Calculated properties

1. α-quartz SiO2(0001) with 9.7 geminal silanols per nm², etch step (*O)Si(OH)3 + H2O(g) + H2O(g) → *OH + H2O(g) + Si(OH)4(g) (H2O breaking the last Si-O back bond, with a second H2O as the proton's relay; once the site has reacted with 1 H2O), 1.44 nm² cell: r2SCAN+rVV10 calculated initial thin-slab band gap including surface states 6.30 eV, calculated energy gap E_g of the thin slab with its surface states at the transition state 6.03 eV, calculated E_g (thin slab with surface states, after the step, any gaseous product desorbed) 6.10 eV
2. Si(100)-(2×1), with one F on each dimer atom, etch step (*Si)2(*SiF)SiF + F2(g) → (*Si)2SiF2 + *SiF2 (F2 breaking the Si-Si dimer bond; biaxially strained by -2%), 1.14 nm² cell: HSE06-D3(BJ)//r2SCAN+rVV10 (remark: its k-points omit Γ, so the gap may be too wide) calculated initial thin-slab band gap including surface states 1.87 eV, vacuum-aligned HOMO level of the starting slab -6.95 eV, position of the slab's lowest empty level prior to reaction, with the vacuum level set to zero -5.08 eV, calculated E_g (thin slab with surface states, after the step, any gaseous product desorbed) 1.83 eV, slab HOMO energy vs. vacuum after reaction, with any gas-phase product removed -7.00 eV, vacuum-referenced energy of the slab's lowest unoccupied state after reaction and desorption of any volatile product -5.17 eV